AgCaPO₄(112) surface in Cmcm, orthorhombic, O termination above O
functional: r2SCAN
tensile surface stress averaged over directions: 1.4 N/m

Ga₂Ca₆O(10-1) surface in P2₁/c, monoclinic, Ca termination above Ca and Ca
functional: r2SCAN
tensile surface stress averaged over directions: 0.9 N/m

CoTi2S4 in C2/m, (001) surface, ending in S over Ti
functional: r2SCAN
tensile surface stress averaged over directions: 0.7 N/m

GdMoO4 in I41/amd, (100) surface, ending in O over GdMoO2
functional: r²SCAN+U
tensile surface stress averaged over directions: 2.1 N/m

Sc2Pd2In in P4/mbm, (201) surface, ending in Pd over Sc
functional: r2SCAN
tensile surface stress averaged over directions: 1.1 N/m

Ga₂ZnMg₈(010) surface in C2/m, monoclinic, Ga2ZnMg8 termination above Ga2ZnMg8
functional: r2SCAN
tensile surface stress averaged over directions: 1.4 N/m

Zr8Si in I4/mmm, (110) surface, ending in 2 Zr over Zr
functional: r2SCAN
tensile surface stress averaged over directions: 2.0 N/m

Nb3Te in Pm-3n, (111) surface, ending in half a plane of Nb over Te
functional: r2SCAN
tensile surface stress averaged over directions: 1.8 N/m

Ir₂NbTiLa(001) surface in I-4m2, tetragonal, half a plane of La termination above Ir
functional: r2SCAN
tensile surface stress averaged over directions: 1.2 N/m

Zr₃MgN(111) surface in Pm-3m, cubic, half a plane of N termination above MgZr₃
functional: r2SCAN
tensile surface stress averaged over directions: 0.2 N/m

Ga₂NiLa₅(010) surface in Pbam, orthorhombic, half a plane of LaNi termination above La
functional: r2SCAN
tensile surface stress averaged over directions: 0.8 N/m

InCu₄Tb(110) surface in F-43m, cubic, half a plane of Cu termination above TbCu₂In
functional: r2SCAN
tensile surface stress averaged over directions: 1.4 N/m

Hg₅O₄Cl₂(010) surface in Ibam, orthorhombic, Hg termination above HgO₂
functional: r2SCAN
tensile surface stress averaged over directions: 0.0 N/m

Pd₄Eu₃As₄(112) surface in Pmmm, orthorhombic, As termination above As and EuPd
functional: r2SCAN
tensile surface stress averaged over directions: 0.8 N/m

GaCo₄Y₄(100) surface in C2/m, monoclinic, Y termination above Y and Co
functional: r2SCAN
tensile surface stress averaged over directions: 1.7 N/m

Mn₂Nb(10-10) surface in P6₃/mmc, hexagonal, Mn termination above 2 Nb
functional: r2SCAN
tensile surface stress averaged over directions: -0.1 N/m

ordered CaSe₀.₈S₀.₂(010) surface in Immm, orthorhombic, Ca₅Se₄S termination above Ca₅Se₄S
functional: r²SCAN+rVV10
tensile surface stress averaged over directions: 1.0 N/m

Ni₉Y₂La(0001) surface in R-3m, rhombohedral, half a plane of Ni termination above Y
functional: r2SCAN
tensile surface stress averaged over directions: 3.4 N/m

LaCuO3 in R-3c, (10-14) surface, ending in O over LaCuO
functional: r2SCAN
tensile surface stress averaged over directions: 1.6 N/m

Cu2Sb-type MnAlGe in P4/nmm, (100) surface, ending in MnAlGe over MnAlGe
functional: r2SCAN
tensile surface stress averaged over directions: 0.9 N/m

Sn₃Pd(110) surface in Cmce, orthorhombic, 2 Sn termination above Pd
functional: r2SCAN
tensile surface stress averaged over directions: 0.0 N/m

Zr₂CuNaF₁₁(010) surface in P-1, triclinic, half a plane of CuF₂ termination above F
functional: r2SCAN
tensile surface stress averaged over directions: 0.2 N/m

Sn₂Li₇(010) surface in Cmmm, orthorhombic, Sn termination above Li
functional: r2SCAN
tensile surface stress averaged over directions: -0.4 N/m

Li3PS4 in Pmn21, (110) surface, ending in Li over S, Li and S
functional: r2SCAN
tensile surface stress averaged over directions: 0.1 N/m

ZrTiN2 in R-3m, (10-11) surface, ending in half a plane of Ti over N
functional: r2SCAN
tensile surface stress averaged over directions: 0.2 N/m

RbCrI3 in C2/c, (110) surface, ending in RbI over Rb
functional: r²SCAN+U+rVV10
tensile surface stress averaged over directions: 0.0 N/m

Pd₂Ni(103) surface in I4/mmm, tetragonal, Pd2Ni termination above Pd2Ni
functional: r2SCAN
tensile surface stress averaged over directions: 1.9 N/m

YZr2N3 in I4/mmm, (110) surface, ending in YZr2N3 over YZr2N3
functional: r2SCAN
tensile surface stress averaged over directions: 3.0 N/m

MnPO₄F(100) surface in P-1, triclinic, half a plane of Mn termination above F
functional: r²SCAN+U
tensile surface stress averaged over directions: -1.3 N/m

TmPdAl in Pnma, (101) surface, ending in TmPd over Tm
functional: r2SCAN
tensile surface stress averaged over directions: 1.9 N/m

IrCaO₃(11-20) surface in P6₃22, hexagonal, O termination above 2 O
functional: r2SCAN
tensile surface stress averaged over directions: -0.8 N/m

WRh₂O₆(100) surface in P4₂/mnm, tetragonal, 3 O termination above Rh₂W
functional: r2SCAN
tensile surface stress averaged over directions: 0.1 N/m